Simulation summary

Task: estimate the ωB97X-D3(BJ) result for gaseous AsOBr2⁻ (singlet, anion of: dibromooxoarsenic).
Answer: As-O distance 1.622 Å, As-Br distance (center to ligand) 2.496 Å, Br-As-Br angle 96 degrees and Br-As-O angle 105 degrees